DFT results

r²SCAN+rVV10 gives HgZnSiTe4 (No. 82) an atomic volume of 31 Å³ per atom.
r2SCAN predicts that HfSiAs (No. 129) has an atomic volume of 18 Å³ per atom.